Calculated properties

DFT (r2SCAN) predicts that LiCo2Ni2 in P-3m1 has a mean surface energy of the equilibrium shape of 1.55 J/m², a share of the equilibrium shape on its main form of face of 35 %, a flatness of the equilibrium shape of 1.49, an elongation of the equilibrium shape of 1, a sphericity of the equilibrium shape of 0.92 and a formation energy of a 5 nm particle of 0.188 eV per atom. DFT (r2SCAN) gives NaFe7Co16Sn7P in F-43m a density of 8.83 g/cm³, an energy above competing phases of 111 meV/atom, a cohesive energy of 4.28 eV/atom and a states at Fermi level of 0.14 per eV per atom.